## In₅As₃Sb₂(1 0 0) (space group C2/m, monoclinic), 9.3 Å film
LDA results
WF: 4.69 eV